Calculated properties

Task: estimate the rVV10 result for ordered SnS0.5Te0.25Se0.25 (Pm) (-2.4% biaxial strain in the (001) plane) (remark: doubtful).
Answer: computed smallest direct gap 0.734 eV